Simulation summary

formula & symmetry & case & theory & remark & result \\
\hline
gas-phase reaction SiCl3(CH2CH2CH3) + Si(NH2)4 → SiCl2(NH2)(CH2CH2CH3) + SiCl(NH2)3 & - & second reactant: a molecular model of an amino group; surface modeled: silicon nitride & ωB97X-D3(BJ) & - & length of the reacting Si–Cl bond in the first reactant 2.04 Å; Si-Cl Mayer BO (reacting bond, reactant 1) 1.20; Si partial charge in the first reactant (Hirshfeld scheme) 0.36 e; internuclear distance of the reacting Si–N bond in the second reactant 1.72 Å; Mayer bond order of the reacting Si-N bond in the second reactant 1.18; Hirshfeld (stockholder) charge of silicon in the second reactant 0.46 e \\
bare (100) face of TiN & - & surface Ti atom (bonded to 5 N, and to Cl of the adsorbate; level with the adsorbate-free surface's top heavy atom; one of 4 alike) beside intact adsorbed TiCl4, 0.86 nm⁻² coverage & r²SCAN+rVV10 & - & length of the shortest titanium–nitrogen bond 2.07 Å; longest Ti–N bond length 2.19 Å; length of the Ti-Cl bond to the adsorbed species 2.50 Å \\
a-HfO$_{2}$ with an OH site density of 6.7 sites/nm² & - & reaction [C5HF6O2]* + HfCp(NMe2)3 → NMe2* + [C5HF6O2]Hf(C5H5)(NMe2)2* (HfCp(NMe2)3 = (cyclopentadienyl)tris(dimethylamido)hafnium) at a full inhibitor layer of hexafluoroacetylacetone (enol) (bound by Hhfac + OH* → C5HO2F6* + H2O; 2.5 per nm²), less one molecule per cell,, supercell area 1.19 nm², p$_{gas}$ = 10 Pa & transition-state theory on rev-vdW-DF2//r²SCAN+rVV10 & not checked against measurements; from a constrained structure, not a true saddle; one patch of a glass that a learned potential made; the reference layer relaxed to a lower form; with estimated vibrations & lg(k/s⁻¹) for the reaction starting from the adsorbed state, 250 °C -12.4 \\
HfZrO4 & Pc & C on O's site next to interstitial H, polar orthorhombic phase, Hf and Zr in alternate (001) planes, charge +3, at a 3-fold site of O, C1 symmetry & HSE06 at r²SCAN's lattice & the structure may be metastable in r2SCAN & C-H bond distance at the defect site 1.094 Å \\
aqueous cleavage of the Ge-H bond of GeH(GeH3)2-H (a cluster model of germanium) by F⁻ with NH4⁺ & - & 3 additional explicit water molecules, 1 M preassociated etchant, direct pathway without adduct formation & ωB97M-V/SMD//B3LYP-D4 & this method missed its lab check; ωB97M-V's barriers for Ge and SiGe are far above those from measured etch rates & ΔG‡ at 25 °C (maximum rise in G from the reactants or any prior minimum) 149.2 kJ/mol; decadic logarithm of the Eyring–Polanyi rate per bond in s⁻¹ at 25 °C with the pre-formed etchant complex at 1 mol dm⁻³ -13.3 \\
bond-breaking step MoCl$_{2}$* → MoCl* + Cl* on carbon-precovered molybdenum (110), 5.3 C nm⁻² & - & simulation cell of 1.12 nm² in the surface plane & optB88-vdW//rev-vdW-DF2 & the same calculation in rev-vdW-DF2 missed its lab check on clean surfaces' barriers; the surface itself rearranges; the layer rearranges into a higher form than its reference, and a lower one may exist; the layer has a lower arrangement that the search missed & reverse activation energy relative to the separately adsorbed products 1.18 eV \\
Cl interstitial in a stack of monoclinic ZrO$_{2}$(010) between two TiN(001) electrodes with 5.5 more O per nm² & - & 2.3 Å from the outermost electrode layer at interface 1, areal density 9.2×10¹³ cm⁻² & HSE06 & one site in one model & defect-to-electrode electron transfer (Bader charge analysis) -0.54; Q$_{Bader}$(Cl) -0.66 e \\
the gas-phase reaction YCp2(nPr) → YCp2 + nPr & - & - & a collision-limit estimate on CCSD(T)//PBE0-D3(BJ) & not checked against measurements; the program warned about an electronic state & log10 of the upper limit to the high-pressure-limit rate constant (s⁻¹) at 200 °C -11.3; log10 of the upper limit to the high-pressure-limit rate constant (s⁻¹) at 300 °C -5.8; log10 of the upper limit to the high-pressure-limit rate constant (s⁻¹) at 400 °C -1.9 \\
two-dimensional SnTe monolayer with the SnS-type lattice & - & in a form with the cell's two metals shifted opposite ways, on the polar form's lattice & r2SCAN & not checked against measurements & relative energy E$_{rel}$ with the polar configuration as reference 39.19 meV per 4-atom cell \\
gaseous HOCO & - & name: hydroxyformyl radical & PBE0-D3(BJ)//ωB97X-D3(BJ) & not checked against measurements & vertical IP 10.31 eV; vertical electron affinity EA_v 0.78 eV; vertical electron detachment energy of the anion 1.93 eV \\
Al$_{2}$O$_{3}$ on In$_{3}$GaZn$_{2}$O$_{8}$ (both amorphous) & - & Zn atom (bonded to 4 O at 1.93 to 2.03 Å; 2.4 Å from the defect's centre; 1.9 Å into the amorphous In3GaZn2O8 from the interface) at an O vacancy with added 2 H (charge +4; 2.0 Å into the amorphous In3GaZn2O8 from the interface) in a stack & HSE06 ΔSCF & atoms' shifts narrowly missed their lab check; one small model of the interface; includes a wider rearrangement of the stack; the passivant doesn't stay bonded at the defect & Zn 2p XPS peak shift toward higher binding energy from the average position inside the amorphous In$_{3}$GaZn$_{2}$O$_{8}$ before the defect is introduced 1.32 eV \\
the reaction ScCl3* → ScCl2* + Cl* on Al/Sc-terminated Al3Sc(111) precovered with 10.3 Sc per nm² & - & 1.16 nm² cell & r²SCAN+rVV10//rev-vdW-DF2 & the same calculation in rev-vdW-DF2 missed its lab check on clean surfaces' barriers; may include the slab's own magnetism; it may split as it lands & E$_{TS}$ − E$_{IS}$, with the adsorbed reactant as initial state 0.40 eV \\
surface reaction CH$_{2}$C_ads → CHC_ads + H_ads on IrAl(110), Al/Ir termination & - & - & harmonic transition-state theory on optB88-vdW//rev-vdW-DF2 & the same calculation in rev-vdW-DF2 missed its lab check on barriers & log10 of the rate constant of the forward reaction in s⁻¹ at 200 °C 2.4; log10 of the rate constant of the forward reaction in s⁻¹ at 300 °C 4.4; log10 of the rate constant of the forward reaction in s⁻¹ at 400 °C 5.7; log10 k$_{b}$ (s⁻¹ per site, unit coverages) at 300 °C 3.2 \\
Mo(HN(CH$_{3}$)$_{2}$)(NH)* → Mo(NH)* + HN(CH$_{3}$)$_{2}$* on the Mo/N-terminated β-Mo$_{2}$N(001) surface & - & - & harmonic transition-state theory on optB88-vdW//rev-vdW-DF2 & the same calculation in rev-vdW-DF2 missed its lab check on barriers; the program warned about an electronic state & log10 k$_{b}$ (s⁻¹ per site, unit coverages) at 300 °C 4.8 \\
Mo(C$_{4}$H$_{6}$)(CO)(g) dissociating to Mo(C$_{4}$H$_{6}$)(g) and CO(g) & - & ligand: butadiene & B2GP-PLYP-D3(BJ)//ωB97X-D3(BJ) & not checked against measurements; a ground state's spin is unsure & BDE(0 K) 2.39 eV \\
H_O in a-InZnO (In:Zn = 2:1) & - & average over sites, Fermi energy at the conduction band bottom, with respect to ½O$_{2}$ and ½H$_{2}$ & HISS & a learned potential made the glass; not checked against measurements & E^f (q = +1) 2.99 eV \\
gas-phase reaction WOCl4 → WOCl3 + Cl & - & - & a collision-limit estimate on r²SCAN-D4//PBE0-D3(BJ) & not checked against measurements & log10 of the upper limit to the high-pressure-limit rate constant (s⁻¹) at 200 °C -15.6; log10 of the upper limit to the high-pressure-limit rate constant (s⁻¹) at 300 °C -9.7; log10 of the upper limit to the high-pressure-limit rate constant (s⁻¹) at 400 °C -5.7 \\
Si(111) surface with each topmost Si atom bonded to one F atom & - & etch step (*Si)2SiF2 + H2O(g) → (*Si)SiF2(OH) + *SiH (H2O breaking the Si-Si back bond; once the site has reacted with 1 F2), periodic slab with a lateral area of 1.15 nm² & HSE06-D3(BJ)//r²SCAN+rVV10 & an adsorbed atom starts beneath the surface; its k-points omit Γ, so the gap may be too wide; other bonds change too & computed electronic band gap of the product-adsorbed thin slab, with surface states included 1.92 eV \\
β-Si$_{3}$N$_{4}$(0001) terminated with 6.0 NH$_{2}$ and 6.0 NH groups per nm² & - & reaction N-MoF5* + NH3 + NH3 → N-MoF4(NH2)* + NH3·HF (co-reactant's ligand exchange; following N-H* + MoF6 → N-MoF5* + HF; the grafted Mo is bonded to one N of the surface; one surface proton has also moved), 1.50 nm² slab cell & transition-state theory on ωB97M-V//r²SCAN+rVV10 & r2SCAN+rVV10 missed its lab check on barriers; the products lie above the transition state; the relay never takes the proton & log10 of the rate constant in s⁻¹ from the adsorbed state at 100 °C 1.7; log10 of the rate constant in s⁻¹ from the adsorbed state at 200 °C 3.8; log10 of the rate constant in s⁻¹ from the adsorbed state at 300 °C 5.2; log10 of the rate constant in s⁻¹ from the adsorbed state at 400 °C 6.1 \\
adsorbate-free Cu(111) & - & O atom (bonded to C; O-C 1.17 Å; one of 2 alike) of intact adsorbed tricarbonyl(1,3-cyclohexadiene)ruthenium, 1.14 nm⁻² coverage & r²SCAN ΔSCF on r²SCAN+rVV10 geometries & not checked against measurements; at best metastable, as a reacted form is lower & core-level O 1s binding-energy shift (relative to O bonded to C in gaseous Ru(chd)(CO)3, after adding the adsorbate-free surface's work function) -2.56 eV; initial-state part of the O 1s shift (relative to O bonded to C in gaseous Ru(chd)(CO)3, after adding the adsorbate-free surface's work function) 0.42 eV; final-state (screening) part of the O 1s shift (relative to O bonded to C in gaseous Ru(chd)(CO)3, after adding the adsorbate-free surface's work function) -2.98 eV \\
Si(100)-(2×1), with one OH and one H on each dimer, and every OH on the same side of the row versus methylated amorphous SiO2 (a model of SiOCH), with 2.8 Si-CH3 and 1.4 OH per nm² & - & initial uptake of bis(ethylcyclopentadienyl)ruthenium after the inhibitor (dimethylamino)trimethylsilane (100 Pa; a full layer wherever it stays), precursor supplied at 10 Pa & transition-state theory on HSE06-D3(BJ)//r²SCAN+rVV10 (no better than guessing on published processes) & r2SCAN+rVV10 missed its lab check on sticking probabilities; first steps on ideal surfaces, not a film's selectivity; one patch of a glass that a learned potential made; the slab may have a lower form; this approach missed its lab check on selectivity; uptake on hydroxylated Si may be too low & log10 of the uptake rate on hydroxylated Si over that on SiOCH (150 °C) -53.7; log10 of the uptake rate on hydroxylated Si over that on SiOCH (250 °C) -44.7; log10 of the uptake rate on hydroxylated Si over that on SiOCH (350 °C) -38.1 \\
[Au(CH$_{4}$N$_{2}$S)(H$_{2}$O)]+ in aqueous media & - & linear, singlet, ligand bound by 1 S; ligand, in any protonation state: thiourea & B3LYP-D4/C-PCM with 12 explicit outer waters & - & average Au–S(ligand) bond length 2.293 Å; Au–water bond distance (avg.) 2.104 Å; number of hydrogen bonds accepted from the solute by outer-shell water molecules 5; no. of H-bonds accepted from outer H₂O 1 \\
CV & Fm$\bar{3}$m, #225 & H at a vacancy trap on the C sublattice, H coordinated by 6 V, vacancy formation energy included, H referenced to H$_{2}$ gas and removed C to elemental C & r2SCAN & not checked against measurements; run without spin, though r2SCAN would give the crystal moments & solution energy without ZPE correction -0.66 eV; heat of solution with zero-point correction -0.66 eV \\
α-cristobalite SiO$_{2}$(101) surface with 4.9 single silanol groups per nm² & - & C atom (in C6H19GaHfN3O2; bonded to 3 H and N; one of 6 alike) of the adsorbed product of the step Ga-O-H* + Hf(NMe2)4 → Ga-O-Hf(NMe2)3* + HNMe2 (earlier: GaMe3 binds at O-H and loses Me as CH4, then H2O replaces the grafted group's Me with OH, releasing CH4 (twice)), 0.61 nm⁻² coverage & PBEsol ΔSCF on r²SCAN+rVV10 geometries & not checked against measurements; the product may have lower forms & C 1s core-electron binding energy shift (ΔCEBE) relative to C coordinated by 3 H and one N in the free TDMAH molecule 0.18 eV \\